First-principles data

According to r²SCAN+rVV10, a randomly mixed alloy of Zr0.5Hf0.5Se3 (space group P21/m) has an average hafnium–selenium nearest-neighbour (NN) separation of 2.76 Å and an average zirconium–selenium nearest-neighbour (NN) separation of 2.78 Å.

At the r2SCAN meta-GGA level, a randomly mixed alloy of Cu2HgGe0.6Sn0.4S4 (space group I-42m) shows an average germanium–sulfur nearest-neighbour (NN) separation of 2.26 Å and an average tin–sulfur nearest-neighbour (NN) separation of 2.43 Å.

At the r2SCAN meta-GGA level, a randomly mixed alloy of Ni0.133B0.867As (space group F-43m) shows an average boron–arsenic nearest-neighbour (NN) separation of 2.08 Å and an average nickel–arsenic nearest-neighbour (NN) separation of 2.24 Å.

According to r2SCAN meta-GGA, a random alloy of Ca0.5Bi1.5Ru2O7 (space group Fd-3m) has an average calcium–oxygen nearest-neighbour (NN) separation of 2.49 Å and an average bismuth–oxygen nearest-neighbour (NN) separation of 2.48 Å.

At the r²SCAN+rVV10 level, a randomly mixed alloy of Nb3Te3Se (space group P63/m) shows an average niobium–tellurium nearest-neighbour (NN) separation of 2.85 Å and an average niobium–selenium nearest-neighbour (NN) separation of 2.72 Å.

At the r2SCAN meta-GGA level, a randomly mixed alloy of FePd0.5Pt0.5 (space group P4/mmm) shows an average iron–platinum nearest-neighbour (NN) separation of 2.67 Å, an average iron–palladium nearest-neighbour (NN) separation of 2.69 Å, an average NN distance d(Pt–Pt) of 2.74 Å, an average platinum–palladium nearest-neighbour (NN) separation of 2.73 Å and an average NN distance d(Pd–Pd) of 2.73 Å.

According to r2SCAN meta-GGA, a randomly mixed alloy of Nb3Te0.75Pt0.25 (space group Pm-3n) has an average niobium–tellurium nearest-neighbour (NN) separation of 2.94 Å and an average niobium–platinum nearest-neighbour (NN) separation of 2.91 Å.

At the r2SCAN meta-GGA level, a randomly mixed alloy of YSi0.767Ge0.233 (space group Cmcm) shows an average NN distance d(Ge–Ge) of 2.65 Å, an average germanium–silicon nearest-neighbour (NN) separation of 2.58 Å and an average NN distance d(Si–Si) of 2.50 Å.

At the r²SCAN+rVV10 level, a random alloy of PtTe0.48Se1.52 (space group P-3m1) shows an average platinum–tellurium nearest-neighbour (NN) separation of 2.65 Å and an average platinum–selenium nearest-neighbour (NN) separation of 2.53 Å.

At the r²SCAN+rVV10 level, a randomly mixed alloy of PbSe0.743Te0.257 (space group Fm-3m) shows an average lead–tellurium nearest-neighbour (NN) separation of 3.20 Å and an average lead–selenium nearest-neighbour (NN) separation of 3.09 Å.

At the r2SCAN meta-GGA level, a random alloy of Nb0.75Sc0.25B2 (space group P6/mmm) shows an average niobium–boron nearest-neighbour (NN) separation of 2.46 Å and an average scandium–boron nearest-neighbour (NN) separation of 2.45 Å.

According to r2SCAN meta-GGA, a randomly mixed alloy of IrSc0.5Al0.5 (space group Pm-3m) has an average iridium–aluminum nearest-neighbour (NN) separation of 2.66 Å and an average iridium–scandium nearest-neighbour (NN) separation of 2.72 Å.

According to r2SCAN meta-GGA, a randomly mixed alloy of PtPdAl3 (space group P-3m1) has an average NN distance d(Pt–Pt) of 2.98 Å, an average platinum–palladium nearest-neighbour (NN) separation of 2.95 Å, an average platinum–aluminum nearest-neighbour (NN) separation of 2.59 Å, an average NN distance d(Pd–Pd) of 2.93 Å and an average palladium–aluminum nearest-neighbour (NN) separation of 2.60 Å.

At the r²SCAN+rVV10 level, a randomly mixed alloy of Sc2Te0.312S2.688 (space group Fddd) shows an average scandium–tellurium nearest-neighbour (NN) separation of 2.84 Å and an average scandium–sulfur nearest-neighbour (NN) separation of 2.59 Å.

At the r2SCAN meta-GGA level, a randomly mixed alloy of YSc3Ir7Ge6 (space group Im-3m) shows an average yttrium–iridium nearest-neighbour (NN) separation of 2.94 Å, an average yttrium–germanium nearest-neighbour (NN) separation of 2.97 Å, an average scandium–iridium nearest-neighbour (NN) separation of 2.89 Å and an average scandium–germanium nearest-neighbour (NN) separation of 2.94 Å.

At the r²SCAN+rVV10 level, a random alloy of ZrTeS (space group P-3m1) shows an average zirconium–tellurium nearest-neighbour (NN) separation of 2.91 Å and an average zirconium–sulfur nearest-neighbour (NN) separation of 2.57 Å.

According to r²SCAN+rVV10, a randomly mixed alloy of Al0.622In0.378As (space group F-43m) has an average indium–arsenic nearest-neighbour (NN) separation of 2.61 Å and an average aluminum–arsenic nearest-neighbour (NN) separation of 2.47 Å.

According to r2SCAN meta-GGA, a randomly mixed alloy of Al0.746Au0.254 (space group Fm-3m) has an average NN distance d(Au–Au) of 3.01 Å, an average gold–aluminum nearest-neighbour (NN) separation of 2.81 Å and an average NN distance d(Al–Al) of 2.85 Å.

According to r2SCAN meta-GGA, a randomly mixed alloy of Mn0.25In0.75N (space group P63mc) has an average indium–nitrogen nearest-neighbour (NN) separation of 2.16 Å and an average manganese–nitrogen nearest-neighbour (NN) separation of 1.99 Å.

At the r2SCAN meta-GGA level, a randomly mixed alloy of Bi0.125Y0.875VO4 (space group I41/amd) shows an average yttrium–oxygen nearest-neighbour (NN) separation of 2.37 Å and an average bismuth–oxygen nearest-neighbour (NN) separation of 2.43 Å.

According to r2SCAN meta-GGA, a randomly mixed alloy of BaTi0.75Nb0.25O3 (space group Pm-3m) has an average niobium–oxygen nearest-neighbour (NN) separation of 2.01 Å and an average titanium–oxygen nearest-neighbour (NN) separation of 2.01 Å.

According to r2SCAN meta-GGA, a randomly mixed alloy of CuGa0.375Al0.625S2 (space group I-42d) has an average aluminum–sulfur nearest-neighbour (NN) separation of 2.27 Å and an average gallium–sulfur nearest-neighbour (NN) separation of 2.29 Å.

At the r2SCAN meta-GGA level, a randomly mixed alloy of Mg0.133Zn0.867O (space group P63mc) shows an average zinc–oxygen nearest-neighbour (NN) separation of 1.97 Å and an average magnesium–oxygen nearest-neighbour (NN) separation of 1.96 Å.

According to r2SCAN meta-GGA, a random alloy of ZrZn0.5V1.5 (space group Fd-3m) has an average NN distance d(Zn–Zn) of 2.62 Å, an average zinc–vanadium nearest-neighbour (NN) separation of 2.67 Å and an average NN distance d(V–V) of 2.59 Å.